Calculated properties

Mn1 O6 Ru1 Zn1 [P4_2nm, tetragonal]
functional: r2SCAN+U
mean atomic volume: 10 Å^3/atom

W2PdPt3 [Pmm2]
functional: DFT-r2SCAN
mean atomic volume: 15 Å^3/atom